Relaxed structures from a DFT study of the etch step (*Si)2CH2 → the surface without it + CH2(g) (CH2 leaving; once the site has reacted with 1 H2) on 4H-SiC(000-1), with one H on each top C atom

They can include metastable forms and reference structures, such as a clean host or a free molecule. Learned potentials proposed many of the starting structures, and made any amorphous part.

A slab (C48H26Si48), relaxed in r2SCAN+rVV10 with the first 36 atoms held:
122
Lattice="10.6518 0 0 -5.3259 9.2248 0 0 0 25" pbc="T T F"
H 0 0 6
H 5.326 0 6
H 2.663 1.537 6
H 7.989 1.537 6
H 0 3.075 6
H 5.326 3.075 6
H -2.663 4.612 6
H 2.663 4.612 6
H 0 6.15 6
H 5.326 6.15 6
H -2.663 7.687 6
H 2.663 7.687 6
Si 0 0 7.491
Si 5.326 0 7.491
Si 2.663 1.537 7.491
Si 7.989 1.537 7.491
Si 0 3.075 7.491
Si 5.326 3.075 7.491
Si -2.663 4.612 7.491
Si 2.663 4.612 7.491
Si 0 6.15 7.491
Si 5.326 6.15 7.491
Si -2.663 7.687 7.491
Si 2.663 7.687 7.491
C 3.551 0 8.114
C 8.877 0 8.114
C 0.888 1.537 8.114
C 6.214 1.537 8.114
C -1.775 3.075 8.114
C 3.551 3.075 8.114
C 0.888 4.612 8.114
C 6.213 4.612 8.114
C -1.775 6.15 8.114
C 3.551 6.15 8.114
C -4.438 7.687 8.114
C 0.888 7.687 8.114
Si 8.873 0.009 10.01
Si 0.891 1.528 9.99
Si 6.211 1.541 10.011
Si 3.554 3.072 10.01
Si 8.873 3.077 10.008
Si 0.889 4.612 9.993
Si 6.216 4.612 10.014
Si -1.779 6.148 10.008
Si 3.554 6.152 10.01
Si 0.891 7.696 9.99
Si 6.211 7.684 10.011
Si -1.778 9.215 10.01
C -0.002 0.002 10.636
C 2.661 1.53 10.633
C 0.009 3.059 10.602
C 2.661 4.612 10.634
C 0.009 6.165 10.602
C 2.661 7.694 10.633
C -0.002 9.223 10.636
C 7.98 1.55 10.66
C 5.331 3.077 10.658
C 7.985 4.612 10.661
C 5.331 6.148 10.659
C -2.672 7.675 10.66
Si 10.643 0.004 12.517
Si 2.661 1.523 12.512
Si 0.027 3.053 12.464
Si 2.657 4.612 12.513
Si 0.027 6.171 12.463
Si 2.661 7.702 12.512
Si -0.009 9.221 12.517
Si 7.974 1.561 12.558
Si 5.33 3.083 12.554
Si -2.644 4.612 12.563
Si 5.33 6.142 12.554
Si -2.678 7.664 12.558
C -0.797 4.612 13.004
C -0.894 1.548 13.147
C 4.43 1.527 13.141
C 1.781 3.061 13.137
C 1.781 6.163 13.137
C -0.894 7.676 13.147
C 4.43 7.697 13.141
C 7.088 0.009 13.157
C 4.418 4.612 13.156
C -3.564 9.216 13.157
C 7.101 3.107 13.262
C 7.102 6.118 13.262
Si -0.703 4.61 14.84
H -2.123 4.599 14.948
Si 7.049 0.022 15.047
Si 4.362 1.502 15.021
Si 9.725 1.554 15.036
Si 1.76 3.051 15.026
Si 4.366 4.612 15.038
Si 1.758 6.172 15.026
Si -0.927 7.67 15.036
Si 4.361 7.722 15.021
Si -3.603 9.203 15.047
Si 6.985 3.092 15.221
Si 6.984 6.135 15.221
C 10.596 0.007 15.634
C 2.601 1.505 15.635
C 5.171 3.03 15.643
C -0.011 3.076 15.604
C 2.602 4.612 15.626
C -0.014 6.147 15.603
C 5.17 6.195 15.643
C 2.6 7.719 15.635
C -0.056 9.217 15.634
C 7.955 1.554 15.68
C -2.697 7.671 15.68
C 7.305 4.613 16.348
H 5.266 0.003 16.735
H 2.629 1.518 16.735
H 5.097 3.018 16.74
H -0.036 3.171 16.698
H 2.609 4.612 16.726
H -0.038 6.052 16.698
H 5.097 6.207 16.74
H 2.628 7.706 16.735
H 5.265 9.221 16.735
H 8.011 1.473 16.777
H -2.365 4.613 16.821
H -2.641 7.752 16.777
H 6.542 4.615 17.136

A slab (C48H26Si48), relaxed in r2SCAN+rVV10 with the first 36 atoms held:
122
Lattice="10.6518 0 0 -5.3259 9.2248 0 0 0 25" pbc="T T F"
H 0 0 6
H 5.326 0 6
H 2.663 1.537 6
H 7.989 1.537 6
H 0 3.075 6
H 5.326 3.075 6
H -2.663 4.612 6
H 2.663 4.612 6
H 0 6.15 6
H 5.326 6.15 6
H -2.663 7.687 6
H 2.663 7.687 6
Si 0 0 7.491
Si 5.326 0 7.491
Si 2.663 1.537 7.491
Si 7.989 1.537 7.491
Si 0 3.075 7.491
Si 5.326 3.075 7.491
Si -2.663 4.612 7.491
Si 2.663 4.612 7.491
Si 0 6.15 7.491
Si 5.326 6.15 7.491
Si -2.663 7.687 7.491
Si 2.663 7.687 7.491
C 3.551 0 8.114
C 8.877 0 8.114
C 0.888 1.537 8.114
C 6.214 1.537 8.114
C -1.775 3.075 8.114
C 3.551 3.075 8.114
C 0.888 4.612 8.114
C 6.213 4.612 8.114
C -1.775 6.15 8.114
C 3.551 6.15 8.114
C -4.438 7.687 8.114
C 0.888 7.687 8.114
Si 3.557 0.007 9.99
Si 8.873 0.001 10.009
Si 0.888 1.541 10.01
Si 6.218 1.537 10.011
Si -1.776 3.077 10.014
Si 3.561 3.077 10.01
Si 0.886 4.608 10.011
Si 6.217 4.61 10.008
Si -1.775 6.146 10.008
Si 3.541 6.148 9.99
Si -4.439 7.689 9.993
Si 0.881 7.68 10.01
C 2.67 1.539 10.634
C 2.666 4.611 10.636
C 5.308 6.15 10.603
C -2.654 7.702 10.602
C 2.657 7.682 10.633
C -5.325 9.223 10.634
C -0.001 9.222 10.636
C 7.988 1.542 10.658
C -0.004 3.078 10.659
C 5.341 3.073 10.66
C -2.661 4.609 10.661
C -0.006 6.136 10.66
Si 2.676 1.542 12.513
Si 2.671 4.606 12.518
Si 5.294 6.163 12.465
Si -2.658 7.721 12.464
Si 2.651 7.679 12.512
Si -5.323 9.219 12.513
Si 0.001 9.216 12.517
Si 7.994 1.544 12.553
Si -0.01 3.075 12.555
Si 5.354 3.073 12.558
Si 7.979 4.627 12.562
Si -0.012 6.126 12.557
C -3.594 6.228 13.006
C 1.784 0.009 13.137
C 1.788 3.071 13.141
C 4.452 4.612 13.148
C -0.893 7.677 13.146
C 4.422 7.686 13.136
C 1.77 9.212 13.141
C -0.878 1.52 13.156
C 4.452 1.531 13.158
C 1.775 6.134 13.156
C 7.13 3.088 13.258
C -0.917 4.599 13.263
Si 6.986 6.295 14.841
H 7.564 4.995 14.946
Si -0.852 1.475 15.039
Si 4.484 1.505 15.048
Si 1.844 3.021 15.021
Si 4.469 4.589 15.039
Si 1.784 6.094 15.047
Si -0.882 7.641 15.035
Si 4.416 7.669 15.026
Si 1.778 9.145 15.021
Si -3.523 9.21 15.025
Si 7.178 2.992 15.221
Si -0.835 4.506 15.219
C 8.026 1.384 15.644
C 2.722 1.491 15.636
C 0.117 2.963 15.643
C 2.694 4.564 15.634
C 5.311 6.152 15.607
C -2.66 7.649 15.602
C 2.659 7.622 15.635
C -5.296 9.173 15.626
C 0.016 9.174 15.634
C 5.36 3.058 15.681
C 0.009 6.114 15.679
C -2.309 4.031 16.346
H 8.054 1.316 16.741
H 2.696 1.51 16.736
H 0.165 2.905 16.739
H 2.688 4.556 16.736
H 5.412 6.177 16.701
H -2.727 7.589 16.697
H 2.658 7.651 16.734
H 0.03 9.175 16.735
H 5.351 9.178 16.727
H 5.262 3.064 16.778
H -2.809 4.879 16.817
H 0.049 6.202 16.776
H -1.91 3.384 17.137

A slab (C48H26Si48), relaxed in r2SCAN+rVV10 with the first 36 atoms held:
122
Lattice="10.6518 0 0 -5.3259 9.2248 0 0 0 27.5" pbc="T T F"
H 0 0 6
H 5.326 0 6
H 2.663 1.537 6
H 7.989 1.537 6
H 0 3.075 6
H 5.326 3.075 6
H -2.663 4.612 6
H 2.663 4.612 6
H 0 6.15 6
H 5.326 6.15 6
H -2.663 7.687 6
H 2.663 7.687 6
Si 0 0 7.491
Si 5.326 0 7.491
Si 2.663 1.537 7.491
Si 7.989 1.537 7.491
Si 0 3.075 7.491
Si 5.326 3.075 7.491
Si -2.663 4.612 7.491
Si 2.663 4.612 7.491
Si 0 6.15 7.491
Si 5.326 6.15 7.491
Si -2.663 7.687 7.491
Si 2.663 7.687 7.491
C 3.551 0 8.114
C 8.877 0 8.114
C 0.888 1.537 8.114
C 6.214 1.537 8.114
C -1.775 3.075 8.114
C 3.551 3.075 8.114
C 0.888 4.612 8.114
C 6.213 4.612 8.114
C -1.775 6.15 8.114
C 3.551 6.15 8.114
C -4.438 7.687 8.114
C 0.888 7.687 8.114
Si 8.873 0.009 10.01
Si 0.891 1.528 9.99
Si 6.211 1.541 10.011
Si 3.554 3.072 10.01
Si 8.873 3.077 10.008
Si 0.889 4.612 9.993
Si 6.216 4.612 10.014
Si -1.779 6.148 10.008
Si 3.554 6.152 10.01
Si 0.891 7.696 9.99
Si 6.211 7.684 10.011
Si -1.778 9.215 10.01
C -0.002 0.002 10.636
C 2.661 1.53 10.633
C 0.009 3.059 10.602
C 2.661 4.612 10.634
C 0.009 6.165 10.602
C 2.661 7.694 10.633
C -0.002 9.223 10.636
C 7.98 1.55 10.66
C 5.331 3.077 10.658
C 7.985 4.612 10.661
C 5.331 6.148 10.659
C -2.672 7.675 10.66
Si 10.643 0.004 12.517
Si 2.661 1.523 12.512
Si 0.027 3.053 12.464
Si 2.657 4.612 12.513
Si 0.027 6.171 12.463
Si 2.661 7.701 12.512
Si -0.009 9.221 12.517
Si 7.974 1.561 12.558
Si 5.33 3.083 12.554
Si -2.644 4.612 12.563
Si 5.33 6.142 12.554
Si -2.678 7.664 12.558
C -0.797 4.612 13.004
C -0.894 1.548 13.147
C 4.43 1.527 13.141
C 1.781 3.061 13.137
C 1.781 6.163 13.137
C -0.894 7.676 13.147
C 4.429 7.697 13.141
C 7.088 0.009 13.157
C 4.418 4.612 13.156
C -3.564 9.216 13.157
C 7.101 3.107 13.261
C 7.102 6.118 13.262
Si -0.703 4.609 14.84
H -2.123 4.591 14.949
Si 7.049 0.022 15.047
Si 4.362 1.502 15.021
Si 9.725 1.554 15.037
Si 1.76 3.051 15.026
Si 4.366 4.612 15.038
Si 1.758 6.172 15.026
Si -0.927 7.67 15.036
Si 4.361 7.722 15.021
Si -3.603 9.203 15.047
Si 6.985 3.092 15.222
Si 6.984 6.135 15.221
C 10.596 0.007 15.634
C 2.601 1.504 15.635
C 5.171 3.03 15.643
C -0.01 3.075 15.604
C 2.602 4.612 15.626
C -0.015 6.146 15.603
C 5.17 6.195 15.643
C 2.599 7.719 15.635
C -0.056 9.217 15.634
C 7.955 1.554 15.68
C -2.697 7.672 15.68
C 7.304 4.614 16.348
H 5.266 0.003 16.735
H 2.629 1.518 16.735
H 5.096 3.018 16.74
H -0.035 3.17 16.698
H 2.609 4.612 16.726
H -0.039 6.052 16.698
H 5.096 6.207 16.74
H 2.628 7.706 16.735
H 5.265 9.221 16.735
H 8.012 1.473 16.777
H -2.365 4.613 16.822
H -2.641 7.752 16.777
H 6.541 4.617 17.137

A slab (C47H24Si48), relaxed in r2SCAN+rVV10 with the first 36 atoms held:
119
Lattice="10.6518 0 0 -5.3259 9.2248 0 0 0 27.5" pbc="T T F"
H 0 0 6
H 5.326 0 6
H 2.663 1.537 6
H 7.989 1.537 6
H 0 3.075 6
H 5.326 3.075 6
H -2.663 4.612 6
H 2.663 4.612 6
H 0 6.15 6
H 5.326 6.15 6
H -2.663 7.687 6
H 2.663 7.687 6
Si 0 0 7.491
Si 5.326 0 7.491
Si 2.663 1.537 7.491
Si 7.989 1.537 7.491
Si 0 3.075 7.491
Si 5.326 3.075 7.491
Si -2.663 4.612 7.491
Si 2.663 4.612 7.491
Si 0 6.15 7.491
Si 5.326 6.15 7.491
Si -2.663 7.687 7.491
Si 2.663 7.687 7.491
C 3.551 0 8.114
C 8.877 0 8.114
C 0.888 1.537 8.114
C 6.214 1.537 8.114
C -1.775 3.075 8.114
C 3.551 3.075 8.114
C 0.888 4.612 8.114
C 6.213 4.612 8.114
C -1.775 6.15 8.114
C 3.551 6.15 8.114
C -4.438 7.687 8.114
C 0.888 7.687 8.114
Si 8.877 0.001 10.004
Si 0.886 1.54 10.011
Si 6.215 1.537 10.003
Si -1.772 3.075 10.005
Si 3.547 3.074 10.001
Si 0.885 4.612 10.01
Si 6.217 4.612 10.004
Si -1.772 6.149 10.005
Si 3.547 6.15 10.001
Si -4.437 7.688 10.003
Si 0.886 7.684 10.011
Si -1.775 9.224 10.004
C 0.001 0.001 10.64
C 2.663 1.535 10.64
C 7.992 1.538 10.636
C 5.321 3.075 10.626
C -2.651 4.612 10.637
C 2.661 4.612 10.636
C 5.321 6.15 10.626
C -2.66 7.687 10.636
C 2.663 7.69 10.64
C 0.001 9.224 10.64
C -0.003 3.082 10.659
C -0.003 6.143 10.659
Si 5.329 0.002 12.524
Si 2.665 1.528 12.523
Si 7.988 1.544 12.518
Si 5.315 3.075 12.502
Si -2.664 4.612 12.521
Si 2.663 4.612 12.517
Si 5.315 6.15 12.502
Si -2.664 7.681 12.519
Si 2.665 7.696 12.523
Si -5.323 9.223 12.524
Si -0.004 3.078 12.554
Si -0.004 6.147 12.554
C 4.44 1.537 13.147
C 7.084 3.079 13.105
C 4.434 4.612 13.143
C 7.084 6.145 13.105
C 4.44 7.688 13.147
C 7.105 0.013 13.157
C -0.887 1.536 13.158
C 1.785 3.07 13.152
C 1.785 6.155 13.152
C -0.887 7.688 13.158
C -3.547 9.211 13.157
C -0.907 4.612 13.253
Si 7.115 0.078 15.048
Si 4.456 1.525 15.036
Si -0.868 1.559 15.046
Si 1.834 3.035 15.038
Si 7.038 3.259 14.975
Si 4.41 4.612 15.034
Si 7.038 5.966 14.976
Si 1.834 6.19 15.038
Si -0.868 7.665 15.046
Si 4.456 7.7 15.036
Si -3.537 9.147 15.048
Si -0.718 4.612 15.189
C 0.014 -0.001 15.642
C 5.34 0.001 15.642
C 2.704 1.467 15.64
C 7.996 1.701 15.629
C 5.291 3.086 15.627
C 2.663 4.612 15.636
C 5.291 6.139 15.628
C -2.656 7.524 15.629
C 2.704 7.758 15.64
C 0.106 3.022 15.66
C 0.106 6.203 15.66
H -1.773 4.613 16.224
H 5.331 0.011 16.742
H 2.704 1.488 16.741
H 7.985 1.702 16.731
H 5.321 3.095 16.727
H 2.679 4.612 16.737
H 5.321 6.13 16.727
H -2.667 7.523 16.731
H 2.704 7.737 16.741
H -5.321 9.214 16.742
H 0.111 2.983 16.759
H 0.111 6.242 16.759

A molecule (CH2), relaxed in r2SCAN+rVV10:
3
CH2
C 0.292 -0.207 -0.032
H -0.674 -0.665 0.167
H 0.382 0.872 -0.135
